Computed values

Crystal & Case & Method & Remark & PKa at 25 °C \\
\hline
dissociation of [Co(C6H5O7)(H2O)3]⁻ into [Co(C6H5O7)(OH)(H2O)2]²⁻ and H⁺ in water & ligand, in any protonation state: citrate & r2SCAN-D4/SMD//B3LYP-D4 with no outer waters and a literature proton hydration energy & the same calculation in ωB97M-V/SMD missed its lab check; the method's mean absolute error on like measurements is 4.0 log units & 13.8 \\